{"formula": "orthorhombic Hf0.5Zr0.5O2 (Pbcn, nonpolar) doped with 6.25 cation% Ta and 3.12 anion% N", "case": "zero stress, one Hf15Zr15Ta2O62N2 special quasirandom structure (SQS)", "xc": "r2SCAN+rVV10", "mean Bader charge of Ta [e]": 2.92, "mean Bader charge of Hf [e]": 2.73, "mean Bader charge of Zr [e]": 2.70, "mean Bader charge of O [e]": -1.36, "mean Bader charge of N [e]": -1.62}
{"formula": "monoclinic (P21/c) HfO2 with Ta on 12.5% of cation sites and N on 6.25% of anion sites", "case": "zero stress, one Hf28Ta4O60N4 special quasirandom structure (SQS)", "xc": "r2SCAN+rVV10", "mean Bader charge of Ta [e]": 2.93, "mean Bader charge of Hf [e]": 2.71, "mean Bader charge of O [e]": -1.35, "mean Bader charge of N [e]": -1.66}
{"formula": "monoclinic (P21/c) HfO2 with Mg on 6.25% of the cation sites and Ta on 12.5% of the cation sites", "case": "stress-free, one quasi-random Hf26Ta4Mg2O64 cell", "xc": "r2SCAN+rVV10", "mean Bader charge of Ta [e]": 3.02, "mean Bader charge of Hf [e]": 2.72, "mean Bader charge of Mg [e]": 1.78, "mean Bader charge of O [e]": -1.35}
{"formula": "orthorhombic Hf0.5Zr0.5O2 (Pbcn, nonpolar) doped with 3.12 cation% Ta and 1.56 anion% N", "case": "zero stress, one Zr16Hf15TaO63N special quasirandom structure (SQS)", "xc": "r2SCAN+rVV10", "mean Bader charge of Ta [e]": 2.92, "mean Bader charge of Hf [e]": 2.74, "mean Bader charge of Zr [e]": 2.70, "mean Bader charge of O [e]": -1.36, "mean Bader charge of N [e]": -1.62}
{"formula": "tetragonal (P42/nmc) ZrO2 with Ta on 12.5% of the cation sites and compensating vacancies on 3.12% of the cation sites", "case": "stress-free, one quasi-random Zr27Ta4O64 cell", "xc": "r2SCAN+rVV10", "mean Bader charge of Ta [e]": 3.03, "mean Bader charge of Zr [e]": 2.70, "mean Bader charge of O [e]": -1.33}
{"formula": "polar o-HfO2 co-doped with cation-site Ta (3.12%) and anion-site N (1.56%)", "case": "zero stress, one Hf31TaO63N special quasirandom structure (SQS)", "xc": "r2SCAN+rVV10", "mean Bader charge of Ta [e]": 2.96, "mean Bader charge of Hf [e]": 2.73, "mean Bader charge of O [e]": -1.36, "mean Bader charge of N [e]": -1.66}
{"formula": "P42/nmc-phase HfO2 with 12.5% Ta cation substitution compensated by vacancies on 3.12% of the cation sites", "case": "zero stress, one Hf27Ta4O64 special quasirandom structure (SQS)", "xc": "r2SCAN+rVV10", "remark": "the tetragonal cell is distorted, and is tetragonal only on average", "mean Bader charge of Ta [e]": 3.04, "mean Bader charge of Hf [e]": 2.74, "mean Bader charge of O [e]": -1.34}